Simulation summary

CaMnS2O8 [#12]; HSE06; calculated electronic band gap 5.95 eV
TiPt2S2Se4 [#156]; r2SCAN+D3(BJ); min. optical phonon freq. at Γ (imag. as negative) 21.63 cm-1
CdPbSe2 [#12]; rev-vdW-DF2; formation enthalpy -0.53 eV atom⁻¹
Ti2GeC MAX phase [P63/mmc]; PBEsol; DOS within ~0.2 eV of EF 0.389 states/eV per atom
LiNbRhTl [#216]; PET-MAD-S 1.6+D3(BJ) (machine-learned potential); shear modulus (VRH average) 37.87 GPa; VRH-averaged elastic modulus E 104.4 GPa; elastic stiffness constant C11 165.4 GPa; elastic stiffness constant C12 131.0 GPa; elastic stiffness constant C44 63.75 GPa; isotropic Poisson ratio (VRH) 0.378
Ag2CoSnS4 [I-42m], -0.8% biaxial strain in the (100) plane; HISS; cell volume per atom 22.8 Å3/atom
Mg2CdZn2S5 [#160]; r²SCAN; reciprocal of the direction-averaged inverse hole effective mass 0.654 mₑ
BeAl2SiN4 [#121]; AM05; calculated minimum vertical band gap 3.298 eV
sodium tetraiodoaluminate [#82], on the lattice of CuAlI4; HSE06 (remark: without LO-TO splitting); top zone-centre optical mode 349 cm-1
KRb3H4Po4 [#44]; PET-MAD-S 1.6 (machine-learned potential); min. optical phonon freq. at Γ (imag. as negative) 27.30 cm-1
ordered Hg0.75Zn0.25Te [#38], at 2 GPa; vdW-DF3-opt2 (remark: without LO-TO splitting); top zone-centre optical mode 174 cm-1
hexagonal molybdenum phosphide, +1.6% uniaxial strain along [1-100]; PBEsol+DMFT; largest long-lived d-shell local moment in the paramagnetic state 0.038 μ_B; largest equal-time local magnetic moment of any d shell 1.718 μ_B; quasiparticle mass enhancement factor m*/mb 1.094
K3NaZn2Se4 [Cm]; PBEsol; electron effective mass m* 0.22 mₑ
PdAl2Se4 [#111]; mBEEF; cell volume per atom 24.6 Å3/atom
YTi2AlC [#123]; PBEsol; calculated electronic band gap 0.00 eV
Ti2Ru3PtAl2 [#119]; PET-MAD-S 1.6 (machine-learned potential); K0 195 GPa